PBE0-D3(BJ) on r²SCAN+rVV10 geometries gives the reaction Si-O + H2 → Si-H + H-O of one molecule with one Si-O bond in standard-density a-SiO2 network prepared by the bond-switch technique (for one representative 1.61 Å Si–O bond, attacked Si coordinated by 4 O, leaving O by 2 Si, Si–O–Si angle 146°) (remark: barely checked against measurements; the glass is a bond-switching model; probably about 0.2 eV too low, to judge by coupled cluster on molecules) a barrier height ΔE‡ relative to the infinitely separated molecule and glass of 2.46 eV and a reaction barrier measured from the molecule's most stable state beside the bond of 2.40 eV.